Calculated properties

crystal & space group & system & functional & remark & result \\
\hline
clean Pt(111) & - & one impact of a neutral 14.3 eV Xe atom, incident at 45° from the normal, on a line that passes 1.72 Å from Pt at the top and 1.99 Å from Pt at the top, slab at 0 K, depths below the host's highest atom, negative above it & r2SCAN molecular dynamics & one trajectory, not a mean & distance from the impinging particle to its closest neighbor after 80.5 fs of simulation time 2.11 Å; distance from the impinging particle to its closest neighbor after 90.9 fs of simulation time 2.24 Å; distance from the impinging particle to its closest neighbor after 127.8 fs of simulation time 2.28 Å; distance from the impinging particle to its closest neighbor after 164.5 fs of simulation time 3.11 Å; distance from the impinging particle to its closest neighbor after 218 fs of simulation time 3.96 Å; distance from the impinging particle to its closest neighbor after 253.7 fs of simulation time 4.63 Å \\
InN & - & H_N center, charge +2, no free-carrier scattering, 1e20 defects/cm³, averaged over directions & HSE06 (partly with r2SCAN force constants) + T-matrix and Boltzmann transport & the same calculation in r2SCAN missed its lab check on dopants that give free carriers; the defect's scattering is probably a little low; rough, as an atom is too loosely held to be harmonic & κph at T = 200 K 57.0 W/(m·K); κph at T = 400 K 35.0 W/(m·K); κph at T = 600 K 26.0 W/(m·K) \\
reduced-density amorphous InGaZnO4 (ρ = 5.53 g cm⁻³) & - & In atom (neighbours O at 2.10, 2.10, 2.19, 2.21, 2.22 and 2.35 Å; nearest metal In at 3.23 Å; 4.65 Å from the defect) at an O vacancy holding one H (charge 0; as H on metal; the missing O was bonded to 2 In and 1 Zn; nearest metals In at 1.9 Å, In at 2.3 Å, Zn at 2.4 Å, In at 3.2 Å and Zn at 3.3 Å) & HSE06 on r2SCAN geometries & a learned potential made the glass; this form is never the stable one in HSE06 & s contribution to the local spin moment in the PAW sphere 0.003 electrons; p contribution to the atom's net spin in its projector augmented-wave (PAW) sphere 0.000 electrons; d component of the site-projected spin magnetisation (PAW sphere) 0.001 electrons \\
near-interface V_O, SiO2 on the polar faces of GaN & - & 6.1 Å into the amorphous SiO2 from interface 1, the Ga face, (0001), of GaN against SiO2, total charge 0, reaction: Si-Si + H2O → Si-OH + H-Si & DFT-r2SCAN & one path at one site in one model; may include a change elsewhere in the stack; only H's modes are counted, with one too many at the saddle; not checked against measurements & vibrational zero-point term in the forward activation barrier for ¹H -0.042 eV; change in forward barrier height due to zero-point energy, deuterated -0.030 eV; zero-point energy correction to the reverse barrier for hydrogen 0.037 eV; zero-point contribution to the barrier of the back reaction with deuterium 0.026 eV; reaction ZPE change, products minus reactants, with ¹H -0.079 eV; zero-point energy contribution to ΔE of reaction, with deuterium -0.056 eV \\
amorphous Si2N2O with 1.7 NH2, 3.4 OH and 3.4 NH per nm² & - & O atom (in C2H4O; bonded to C, and to Si of the surface) of reacted MeCHO (turned into C2H6NO (with NH2 from the slab, on Si)), coverage 0.85 per nm² & PBEsol ΔSCF on r2SCAN+rVV10 geometries & not checked against measurements; one small patch, and a learned potential made the glass; the surface is metastable, as it has a lower form; other products may be lower & core-level O 1s binding-energy shift (relative to O bonded to C in gaseous MeCHO) -1.33 eV \\
sapphire (Al2O3) & - & Cu_i center, charge +3, spin 1, about S6 symmetry, nucleus: Al with 6 O at 1.80 to 2.11 Å, 2.85 Å from the atom with the most spin, mean of 6 alike & DFT-HSE06 & - & ²⁷Al quadrupolar coupling constant -3.02 MHz; EFG asymmetry parameter η 0.65; spin-up minus spin-down electron count in the atom's Voronoi cell -0.002 electrons; l = 1 component of the spin population in the atom's PAW sphere -0.001 electrons \\
alpha-quartz SiO2 & P3221 & C on O's site next to C on O's site, charge -1, spin 1/2, about C1 symmetry, nucleus: O with 2 Si at 1.60 to 1.64 Å, 2.86 Å from the atom with the most spin & r2SCAN on HSE06 geometries & - & oxygen-17 quadrupole coupling constant (QCC) -4.88 MHz; spin-up minus spin-down electron count in the atom's Voronoi cell 0.014 electrons \\
CuMg4La & P-62m & r2SCAN structure & DFT-HSE06 & - & (ρ₀λ)_a, constant mean free path 36.6 ×10⁻¹⁶ Ω m²; c-axis ρ₀λ figure of merit in the constant-mean-free-path approximation 9.62 ×10⁻¹⁶ Ω m²; ratio λ/⟨σ⟩ of mean free path to direction-averaged conductivity (constant λ) 18.9 ×10⁻¹⁶ Ω m² \\
3 ML film of WS2 with layer sequence (AbA)(BcB)(CaC) & - & sites lettered from the bottom, anions in capitals, doped by two symmetric gates, carriers at 300 K, atoms held fixed & rev-vdW-DF2 with spin-orbit coupling & not checked against measurements & fraction of free carriers localised on layer 1 from the bottom at a hole concentration of 3×10¹³ cm⁻² 0.19; fraction of free carriers localised on layer 2 from the bottom at a hole concentration of 3×10¹³ cm⁻² 0.51; fraction of free carriers localised on layer 3 from the bottom at a hole concentration of 3×10¹³ cm⁻² 0.30; fraction of free carriers localised on layer 1 from the bottom at a hole concentration of 1×10¹³ cm⁻² 0.16; fraction of free carriers localised on layer 2 from the bottom at a hole concentration of 1×10¹³ cm⁻² 0.55; fraction of free carriers localised on layer 3 from the bottom at a hole concentration of 1×10¹³ cm⁻² 0.28 \\
clean Ir(111) & - & surface Ir atom (bonded to 9 Ir, and to Cl of the adsorbate; 0.1 Å above the adsorbate-free surface's top heavy atom; one of 2 alike) beside intact adsorbed ZrCl4, coverage 0.98 per nm² & r2SCAN+rVV10 & - & smallest bond length d(Ir–Ir) 2.70 Å; maximum Ir–Ir bond length 2.78 Å; surface–adsorbate Ir–Cl bond length 2.45 Å \\
regular O atom near the a-SiO2/a-InGaZnO4 interface (model 2) & - & 4.2 Å into the amorphous InGaZnO4 from interface 1, total charge +1, reaction: O-H → H on another O, sought towards the channel's middle & r2SCAN + harmonic transition-state theory & one path at one site in one model; an end point may not be fully relaxed; more than one step, with one saddle converged; only H's modes are counted; no tunnelling; not checked against measurements & hydrogen-to-deuterium isotope effect on the forward reaction rate at 125 °C 3.9; hydrogen-to-deuterium isotope effect on the forward reaction rate at 400 °C 2.4; kr,H/kr,D at 125 °C 4.0; kr,H/kr,D at 400 °C 2.4 \\
SiGe (F-43m) with B on 3.7% of the Si sites (8.7×10²⁰ cm⁻³) & - & ordered alloy, periodic array of neutral dopants, at the undoped r2SCAN lattice, no spin-orbit coupling & HSE06 on r2SCAN geometries & not checked against measurements & host-core-aligned shift of the valence band maximum (VBM) with doping 0.116 eV; spectral weight retained by the valence band edge 99 %; VBM weight on B 2.0 %; energy shift of the bottom of the conduction band on doping, with the cores of the host atoms lined up 0.066 eV; conduction-band-edge spectral weight after doping 99 %; projection of the CBM state onto B 0.8 % \\
H atom transfer from adsorbed SiH2 to the Si-terminated CoSi2(111) surface, leaving SiH* & - & - & rev-vdW-DF2 & this method missed its lab check & ETS − EIS, with the adsorbed reactant as initial state 0.90 eV \\
bare Mo(110) & - & inhibitor layer of butanal (bound by butanal → C4H7O* + ½ H2), 1.54 nm² cell & RPBE//r2SCAN+rVV10 & r2SCAN+rVV10 missed its lab check on layers' densities and losses & reaction energy per added molecule from 0 to 0.7 per nm² -0.83 eV; reaction energy per added molecule from 0.7 to 1.3 per nm² -0.77 eV; reaction energy per added molecule from 1.3 to 2 per nm² -0.81 eV; reaction energy per added molecule from 2 to 2.6 per nm² -0.69 eV; reaction energy per added molecule from 2.6 to 3.9 per nm² 0.47 eV; reaction energy per added molecule from 3.9 to 4.6 per nm² 0.20 eV \\
CH2NH* → CHNH* + H* on Al/Rh-terminated RhAl(110) & - & - & r2SCAN+rVV10//rev-vdW-DF2 & the same calculation in rev-vdW-DF2 missed its lab check & ETS − EIS, with the adsorbed reactant as initial state 0.22 eV; saddle-point energy with respect to the gaseous reactant -1.31 eV \\
free-standing (010) slab of monoclinic (P21/c) HfO2 with 6 cation layers & - & with 1 NH3 taken up on each face per 26 Å² cell & HSE06 on r2SCAN+rVV10 geometries & not checked against measurements & surface energy γ (mean of both faces, relative to the crystal and free NH3 at 0 K) 1.02 J m⁻²; formation energy relative to monoclinic P21/c bulk and gas-phase NH3 at 0 K 280.5 meV per cation; E_ads per NH3 on the clean slab (negative if exothermic) -0.670 eV \\